1. a shorted capacitor of polar (Pca21) Hf0.5Zr0.5O2 (001) between O-ended IrO2(100) electrodes, 4 cation planes thick, ordered alloy, rutile IrO2 strained to fit the film, abrupt single-domain model, polarization counted from cubic fluorite, polarity named as it started, at the interface that the polarization points toward: r²SCAN+rVV10 (remark: not checked against measurements; the film distorted out of its phase; the film reconstructed here) distance from the film's outermost cations to the electrode's first plane 1.65 Å, buckling of the electrode's first plane 0.50 Å, Bader charge of the nearer half of the electrode -1.50 e/nm², mean Bader charge of the film's outermost O -1.13 e, greatest height of the film's O beyond its outermost cations 1.26 Å
2. alpha-quartz SiO2 (No. 154), interstitial magnesium (Mg_i), in the lowest form on its migration path: DFT (PBEsol) (remark: not checked against measurements) relaxation volume (charge +2, Fermi level at the valence band top) 1.4 Å³, relaxation volume (charge +2, Fermi level at the conduction band bottom) 26.4 Å³
3. loss of one H atom from adsorbed CH3CH(CH3)O to the Ir(111) surface, leaving CH3C(CH3)O* and H*: rev-vdW-DF2 (remark: this method missed its lab check) activation barrier from the adsorbed reactant 0.25 eV
4. single Sb adatom on a free-standing pristine 1H-MoSe2 monolayer: HSE06+rVV10 on r²SCAN+rVV10 geometries (remark: not checked against measurements; assumes that the spin changes freely) barrier to pass through the sheet from where it lands 4.10 eV
5. dissociation step *CH2NH2 → *CH2 + *NH2 on the (0001) facet of Co: r²SCAN+rVV10//rev-vdW-DF2 (remark: the same calculation in rev-vdW-DF2 missed its lab check) activation barrier from the adsorbed reactant 0.94 eV
6. uncovered amorphous HfO2 surface, top Hf atom (originally bonded to 5 O) carrying 2 CH3COO (the surface has 2 H on its O atoms), 1.19 nm² cell: r²SCAN+rVV10 (remark: a state may be metastable; one patch of a glass that a learned potential made) Bader charge of the Hf atom 2.76 e, total Bader charge of the ligands -1.47 e, outward displacement of the Hf atom 0.29 Å, length of the Hf atom's shortest bond to the surface 1.94 Å, number of the Hf atom's remaining bonds to the surface 5
7. the gas-phase reaction SiMe3(NHSiMe3) + NH3 → SiMe3(NH2) + SiMe3(NH2): transition-state theory on ωB97M(2)//PBE0-D3(BJ) (remark: not checked against measurements; the barrier from the reactants' complex may be much higher) log10 of the rate per molecule in s⁻¹ under 100 Pa of the co-reactant (200 °C) -17.0, log10 of the rate per molecule in s⁻¹ under 100 Pa of the co-reactant (300 °C) -13.7, log10 of the rate per molecule in s⁻¹ under 100 Pa of the co-reactant (400 °C) -11.4
8. wurtzite GaN, copper at the gallium position (Cu_Ga), charge -1, spin 1/2, about Cs symmetry, nucleus: N with 3 Ga at 1.90 to 1.91 Å and 1 Cu at 2.05 Å, 2.05 Å from the atom with the most spin: hybrid DFT (HSE06) principal ¹⁴N hyperfine value (smallest in size) 0.67 MHz, principal ¹⁴N hyperfine value (middle in size) 1.16 MHz, principal ¹⁴N hyperfine value (largest in size) 5.70 MHz, core-polarization part of the isotropic ¹⁴N hyperfine coupling -1.29 MHz
9. the reaction Si2* → 2 Si* on Al-terminated Al3Ti(110): RPBE//rev-vdW-DF2 activation barrier from the adsorbed reactant 0.26 eV
10. non-crystalline Hf2Si2O5N2, reaction Hf-O + H2O → Hf-OH + H-O of one molecule with one Hf-O bond, lowest found in a search over such bonds: rev-vdW-DF2 on r²SCAN+rVV10 geometries (remark: barely checked against measurements; a learned potential made the glass; probably about 0.2 eV too low, to judge by coupled cluster on molecules; the search is unsure in glasses with a metal; the attacked bond doesn't fully break) transition-state energy (relative to the free gas and the empty glass) -0.84 eV
11. amorphous In-Ga oxide (In:Ga = 3:1), O atom (neighbours In at 2.07 Å (which has 5 O), In at 2.09 Å (6 O), In at 2.14 Å (5 O); 3.36 Å from the defect) at an O vacancy (charge +1; the missing O was bonded to 1 In and 2 Ga; nearest metals Ga at 1.7 Å, In at 2.1 Å, Ga at 2.1 Å, Ga at 3.2 Å and In at 3.2 Å): LAK on r²SCAN geometries (remark: not checked against measurements; a learned potential made the glass; this form is never the stable one in HSE06) isotropic ¹⁷O hyperfine coupling -49.2 MHz, principal ¹⁷O hyperfine value (smallest in size) -39.2 MHz, principal ¹⁷O hyperfine value (middle in size) -39.3 MHz, principal ¹⁷O hyperfine value (largest in size) -69.0 MHz
12. clean (111) facet of Cu, reaction HfCp(NMe2)3 → C11H22HfN3* + H* (by C-H scission; HfCp(NMe2)3 = (cyclopentadienyl)tris(dimethylamido)hafnium) at a full inhibitor layer of butylphosphonic acid (bound by BuPO3H2 → PC4H10O3* + ½ H2; 5.4 per nm²), 1.48 nm² cell: optB88-vdW//r²SCAN+rVV10 (remark: not checked against measurements; a surface atom is drawn up, over an unknown barrier; from a constrained structure, not a true saddle; the inhibitors move aside, over an unknown barrier) transition-state energy (relative to the separated reactants) 2.96 eV, activation barrier (from the adsorbed state) 3.73 eV, shift of the transition-state energy by the inhibitor (inhibited less uninhibited surface, each at its best site) 3.49 eV